DFT results

| formula | case | functional | remark | net s spin on the atom (in its PAW sphere) [electrons] | net p spin on the atom (in its PAW sphere) [electrons] | net d spin on the atom (in its PAW sphere) [electrons] |
|---|---|---|---|---|---|---|
| melt-quenched amorphous InGaZnO<sub>4</sub> (quench rate 3 K/ps) | In atom (neighbours O at 2.08, 2.10, 2.13, 2.23 and 2.25 Å; nearest metal Ga at 3.21 Å; 2.32 Å from the defect) at an O vacancy (charge +1; the missing O was bonded to 3 In; nearest metals In at 1.8 Å, In at 2.3 Å, In at 2.4 Å, Ga at 2.9 Å and Ga at 3.5 Å) | LAK on r²SCAN geometries | a learned potential made the glass; it may ionize in a larger cell; this form is never the stable one in HSE06 | 0.009 | 0.003 | 0.004 |